First-principles data

Compound	Space group	Functional	Band gap used in the calculation (HSE06 with spin-orbit coupling) [eV]
CuAu-ordered copper gallium sulfide	P-4m2, #115	r2SCAN's bands fitted to HSE06's (with spin-orbit coupling)	1.73
AlSr3O4F	I4/mcm, #140	r2SCAN's bands fitted to HSE06's (with spin-orbit coupling)	5.92